Calculated properties

PBEsol+DMFT predicts that FeCo2Si (Fm-3m) has a long-time d-shell moment in the paramagnet (maximum over sites) of 2.496 Bohr magnetons and a largest instantaneous d-electron local moment of 2.706 Bohr magnetons.
PBEsol+DMFT gives a (10-10) film of Al6Ga2Fe (thickness: approx. 12 Å, indexing: ordered cell, substitution: Zr for outermost Al) a long-time d-shell moment in the paramagnet (maximum over sites) of 0.591 Bohr magnetons, a largest instantaneous d-electron local moment of 1.737 Bohr magnetons and a mass enhancement factor of 1.387.
PBEsol+DMFT predicts that a (110) film of RhMnHf2 (thickness ≈ 9 Å) has a long-time d-shell moment in the paramagnet (maximum over sites) of 2.387 Bohr magnetons and a largest instantaneous d-electron local moment of 2.860 Bohr magnetons.
PBEsol+DMFT predicts that Nb4Ba2LiNaO12 (I4/mmm) has a long-time d-shell moment in the paramagnet (maximum over sites) of 0.100 Bohr magnetons, a largest instantaneous d-electron local moment of 1.423 Bohr magnetons and a mass enhancement factor of 1.147.